Calculations on O4Pb2Ti in P4_2/mbc with r2SCAN with independent particles and HSE06's gap, at long wavelengths yield a zero-frequency birefringence at the independent-particle level of 0.024 and an independent-particle refractive index in the long-wavelength limit of 2.38.